Calculated properties

Calculations on MnCsF4 (space group P4/n, No. 85) with r2SCAN+rVV10 yield a theoretical largest spacing between adjacent energy levels near the Fermi level of 1.400 eV and a theoretical occupied-unoccupied gap of 1.400 eV. Calculations on a CoCr2B2(101) slab (space group P4/mbm, No. 127) (5.2 Å film) with HSE (remark: doubtful: it includes the strain energy of another functional's geometry) yield a specific surface energy of 3.2 J/m2. Calculations on SrBaSbCl (space group R3m, No. 160) with HISS yield a V/N of 38 Å³ per atom. Calculations on a CuTi6Te2(10-10) slab (space group P-62m, No. 189) (12.2 Å film) with r²SCAN yield a mean nearest-neighbor separation of 2.631 angstrom, a slab thickness d between the centres of the outermost atoms of 10.52 angstrom and a shortest interatomic distance of 2.437 angstrom. With r²SCAN, we obtain for a neutral H interstitial defect (H_i) in GaAgSc (space group P-6m2, No. 187) (36-atom cell) an electronic density of states near the Fermi level (within about 0.4 eV) of 0.533 states/eV per atom. With HSE, we obtain for V9Se8 (space group P1, No. 1) an electronic density of states near the Fermi level (within about 0.4 eV) of 0.412 states/eV per atom. Calculations on SnGe6Si (space group I-4, No. 82) with HSE yield a lattice parameter a of 5.756 angstrom, a c of 11.51 angstrom, a mass density of 5.073 g cm⁻³, a mean nearest-neighbor separation of 2.461 angstrom and an avg. distance from Ge to its 4 NNs of 2.486 angstrom. With GGA-PBEsol, we obtain for W replacing Mo (WMo) in Cr3Si-type Mo3Si (1 in 24) a substitutional energy of 0.3 eV. With r²SCAN, we obtain for C replacing N (CN) (site 2 of 2) in In3NP2 (space group Cm, No. 8) (1 in 6) a substitutional energy of 2.2 eV. With GGA-PBEsol, we obtain for the neutral B vacancy (VB) (site 2 of 2) in Cd5B3O9F (space group Cm, No. 8) (36-atom cell) an average outward movement of the atoms coordinating the defect site of -0.093 angstrom and a maximum displacement of a host atom from its unrelaxed position of 0.917 angstrom. Calculations on Cs2BaCd2S4 (space group C2/m) with GGA-PBEsol yield a formation energy from the elements of -1.2 eV atom⁻¹. Calculations on NbMo8 (space group I4/mmm) with GGA-PBEsol yield a V/N of 16 Å³ per atom.